We ran SCAN on Cs2ZnCdAs2 (P-4m2) and found that its formation energy is -0.47 eV per atom.